First-principles data

At the DFT-r2SCAN level, substitutional gadolinium on the hafnium site (Gd_Hf) in HfZrO₄ (P1̄) (atomically ordered alloy) shows a Bader charge of the Gd atom (defect charge -1) of 2.19 e.
According to DFT-r2SCAN, Gd on Zr's site in ZrSiO4 (I41/amd) has a Bader charge of the Gd atom (defect charge -1) of 2.27 e.
According to r2SCAN+rVV10, substitutional gadolinium on the tungsten site (Gd_W) in 2H-WS₂ (P6₃/mmc) (remark: this charge state isn't settled) has a Bader charge of the Gd atom (defect charge 0) of 1.61 e and a Bader charge of the Gd atom (defect charge -1) of 1.59 e.